DFT results

formula; space group; system; theory; mean density of states in a window of roughly ±0.4 eV centred on E_F [states/eV per atom]
HfCoAl; #157; neutral Vac_Co (6-fold site), supercell size: 27 atoms; r²SCAN+rVV10; 0.631